First-principles data

## GeBi3SbSe7 (P3m1)
r²SCAN+rVV10 results
mean atomic volume: 27.5 Å³ per atom

## TiSi2C2Sn (P3m1)
SevenNet-l3i5 (machine-learned potential) results
mean atomic volume: 15.3 Å³ per atom

## In<sub>4</sub>Te<sub>2</sub>SeS (Fmm2), at 1 GPa
PBE results
mean atomic volume: 29.9 Å³ per atom

## intermetallic Ni<sub>5</sub>Pd (P-3m1)
PBEsol results
mean atomic volume: 11.3 Å³ per atom

## Ag<sub>2</sub>In<sub>2</sub>Se<sub>3</sub>Te (Fmm2)
PBE results
mean atomic volume: 30.4 Å³ per atom

## ScInGa2O6 (R3), -2.4% uniaxial strain along [1-100]
PBEsol results
mean atomic volume: 10.8 Å³ per atom

## WCoCuAl (P4mm)
PBEsol results
mean atomic volume: 12.6 Å³ per atom

## calcium zirconium tin oxide (Ca<sub>2</sub>ZrSnO<sub>6</sub>) (P4/mmm)
PBEsol results
mean atomic volume: 13.4 Å³ per atom